Calculated properties

AlN(10-10) (clean surface), surface Al atom (bonded to 3 N, and to N of the adsorbate; 0.1 Å above the adsorbate-free surface's top heavy atom; Al-N 1.81 to 1.93 Å, Al-adsorbate N 1.93 Å) beside reacted Sn(NMe2)4 (split into C4H12N2Sn (on Al and N), C2H6N (on Al and N) and C2H6N (on Al)), surface concentration Γ = 0.59 nm⁻² / HSE06 ΔSCF on r²SCAN+rVV10 geometries (remark: its lab check passed, but had no case like this; other products may be lower) / core-level Al 2p3/2 binding-energy shift (relative to the substrate's own line): -0.26 eV